K2MgP2S6 (#14) by r²SCAN+SOC -> r2SCAN-calculated gap including spin-orbit effects 3.49 eV
Ba2Ni7P4 (#31) by r²SCAN -> ρλ along the worst axis 43.4 ×10⁻¹⁶ Ω m²
Ta4Nb5W2 (#2) by r²SCAN -> nearest-neighbour bond length d(Ta–W) 2.77 Å, closest Nb–Nb contact distance 2.79 Å
Yb4Ni13C4 (#65) by r²SCAN -> number of 2p electrons per carbon atom in filled states 3.4, band center ε_2p − E_F of occupied C states -5.48 eV